Calculated properties

PbSi6Sn (space group P-42m)
functional: DFT-PBE
bulk elastic modulus: 66 GPa